Simulation summary

Formula & Space group & Functional & Remark & Result \\
\hline
InAl2NP2 & I-4m2, no. 119 & PBEsol on HSE06 bands + spin-orbit coupling & - & hole mobility at 300 K (in the basal plane) 140.8 cm²/(V s); hole mobility at 300 K (along c) 67.46 cm²/(V s); hole mobility at 300 K (along the stress) 67.46 cm²/(V s); hole mobility at 300 K (across the stress, on average) 140.8 cm²/(V s) \\
In2BP3 & I-4m2, no. 119 & PBEsol on HSE06 bands + spin-orbit coupling & - & hole mobility at 300 K (in the basal plane) 276.3 cm²/(V s); hole mobility at 300 K (along c) 278.4 cm²/(V s); hole mobility at 300 K (in the strained plane, on average) 276.3 cm²/(V s); hole mobility at 300 K (normal to the strained plane) 278.4 cm²/(V s) \\
ScInGaN3 & P3m1 & PBEsol on HSE06 bands + spin-orbit coupling & - & hole mobility at 300 K (in the basal plane) 63.50 cm²/(V s); hole mobility at 300 K (along c) 95.19 cm²/(V s); hole mobility at 300 K (along the stress) 95.19 cm²/(V s); hole mobility at 300 K (across the stress, on average) 63.50 cm²/(V s) \\
Al3P2Sb & I-4m2 & PBEsol on HSE06 bands + spin-orbit coupling & doubtful & hole mobility at 300 K (in the basal plane) 657.0 cm²/(V s); hole mobility at 300 K (along c) 278.0 cm²/(V s); hole mobility at 300 K (in the strained plane, on average) 657.0 cm²/(V s); hole mobility at 300 K (normal to the strained plane) 278.0 cm²/(V s) \\